We ran HSE06 hybrid DFT on a substitutional S atom neighboring a substitutional Pt atom in diamond cubic silicon (Fd-3m) (charge +1, spin 1/2, about C1 symmetry, nucleus: Si with 4 Si at 2.35 to 2.36 Å, 5.94 Å from the atom with the most spin) (remark: the isotropic part lacks core polarization) and found that its ²⁹Si A-tensor principal component of least magnitude is -21.9 MHz, its ²⁹Si hyperfine parameter A2 (principal values ordered by magnitude) is -22.5 MHz and its silicon-29 hyperfine interaction along the principal axis of strongest coupling is -35.2 MHz.